Simulation summary

C17H14O3S (P-1, no. 2) by DFT-HSE06 -> theoretical least direct gap 3.86 eV, theoretical band gap with spin-orbit coupling 3.80 eV
Na2Si3P3 (C2/m) by DFT-HSE06 -> theoretical least direct gap 2.02 eV, theoretical band gap with spin-orbit coupling 1.85 eV
PaUO5 (C2/c, no. 15) by DFT-HSE06 -> theoretical least direct gap 3.55 eV
CsNa2CuO2 (I4/mmm) by DFT-HSE06 -> theoretical least direct gap 3.83 eV, theoretical band gap with spin-orbit coupling 3.50 eV
vanadium(III) oxyfluoride (P2/m, no. 10) by DFT-HSE06 -> theoretical least direct gap 2.21 eV
KTa3O6(TeO3)2 (Pbcm) by DFT-HSE06 -> theoretical least direct gap 4.50 eV, theoretical band gap with spin-orbit coupling 4.33 eV, theoretical least direct gap with spin-orbit coupling 4.49 eV
C6H8Cu2I2N2 (P-1) by r²SCAN+rVV10 -> theoretical least direct gap 1.86 eV, theoretical band gap with spin-orbit coupling 1.77 eV
LiAc2IrO6 (R-3, no. 148) by DFT-HSE06 -> theoretical least direct gap 1.35 eV
Na2GaF5 (Cmcm, no. 63) by DFT-HSE06 -> theoretical least direct gap 8.08 eV, theoretical band gap with spin-orbit coupling 8.08 eV
PbCrIO6 (P312, no. 149) by DFT-r2SCAN -> theoretical least direct gap 2.02 eV, theoretical band gap with spin-orbit coupling 1.73 eV
RaSrBiI (R3m, no. 160) by DFT-HSE06 -> theoretical least direct gap 1.50 eV, theoretical band gap with spin-orbit coupling 0.99 eV, theoretical least direct gap with spin-orbit coupling 0.99 eV
Sr2PtO4 (I4_1/acd, no. 142) by DFT-HSE06 -> theoretical least direct gap 2.05 eV, theoretical band gap with spin-orbit coupling 1.89 eV, theoretical least direct gap with spin-orbit coupling 1.89 eV
K3NaVCl6 (R-3c, no. 167) by DFT-HSE06 -> theoretical least direct gap 4.48 eV
Fr2SbCl5 (I4mm, no. 107) by DFT-HSE06 -> theoretical least direct gap 4.35 eV, theoretical band gap with spin-orbit coupling 3.92 eV, theoretical least direct gap with spin-orbit coupling 4.30 eV
cubic perovskite caesium calcium bromide by DFT-HSE06 -> theoretical least direct gap 5.97 eV, theoretical band gap with spin-orbit coupling 5.62 eV
CsRb2TiF7 (P4/mbm) by DFT-HSE06 -> theoretical least direct gap 5.02 eV, theoretical band gap with spin-orbit coupling 5.01 eV